At the r2SCAN+rVV10 level, Ba1 S8 Sn7 (Cm) shows a ρ_calc of 4.92 g cm⁻³, a decomposition energy (negative if stable) of 18 meV/atom and a cohesive energy per atom of 3.95 eV atom⁻¹.

At the DFT (r2SCAN) level, Ta7B8S8 (P3m1) shows a ρ_calc of 7.92 g cm⁻³, a cohesive energy per atom of 6.44 eV atom⁻¹ and a N(EF) of 0.127 per eV per atom.

At the DFT (r2SCAN) level, low-temperature LaIr₂Si₂ shows a ρ_calc of 10.90 g cm⁻³, a decomposition energy (negative if stable) of -87 meV/atom, a cohesive energy per atom of 6.63 eV atom⁻¹ and a N(EF) of 0.31 per eV per atom.

At the r2SCAN+rVV10 level, Cu1 Rb1 S3 Te1 (P2₁3) shows a ρ_calc of 3.42 g cm⁻³, a decomposition energy (negative if stable) of 33 meV/atom and a cohesive energy per atom of 3.29 eV atom⁻¹.

At the DFT (r2SCAN) level, ordered In₀.₅Ga₀.₅N (I4̄2d) shows a ρ_calc of 6.62 g cm⁻³, a decomposition energy (negative if stable) of 33 meV/atom and a cohesive energy per atom of 4.05 eV atom⁻¹.

According to DFT (r2SCAN), Dy2 Ge1 Se1 (C2/c) has a ρ_calc of 8.00 g cm⁻³, a decomposition energy (negative if stable) of -26 meV/atom and a N(EF) of 0.11 per eV per atom.

According to r2SCAN+rVV10, Al3 Ca1 F12 N1 O2 (C2/m) has a ρ_calc of 2.50 g cm⁻³, a decomposition energy (negative if stable) of 23 meV/atom and a cohesive energy per atom of 5.05 eV atom⁻¹.

At the DFT (r2SCAN) level, Cd1 Cu4 S8 Sn2 Zn1 (P4̄2m) shows a ρ_calc of 4.69 g cm⁻³, a decomposition energy (negative if stable) of 10 meV/atom and a cohesive energy per atom of 3.56 eV atom⁻¹.